Computed values

gallium at the Σ17 (530)[001] symmetric tilt boundary of bcc Mo (substituting for Mo 0.5 Å from the boundary plane, one solute atom per 0.87 nm²) was studied in DFT-r2SCAN (remark: this method missed its lab check), where its impurity segregation energy with respect to the substitutional position in bulk Mo (negative = attractive) equals -0.47 eV.
Pt at the coincidence interface of Mo(110) with bcc Ta(110) (one solute atom per 0.63 nm², matched at 9:8 surface cells, rotated by 19.5°, Ta strained by 1.1% and 1.1%) was studied in DFT-r2SCAN (remark: not checked against measurements; an idealized interface, with no sites tried inside the Ta; an atom of the conductor has entered the other material), where its lowest segregation energy, referenced to a substitutional site in bulk Mo (negative values favour segregation) equals -1.46 eV.